{"compound": "gaseous TeMe(NEt2)", "system": "name: (diethylamido)(methyl)tellurium", "method": "ωB97X-D3(BJ)", "centre-to-ligand Te–C distance [angstrom]": 2.128, "interatomic distance d(Te-N) [angstrom]": 2.017, "θ(C–Te–N) [°]": 98}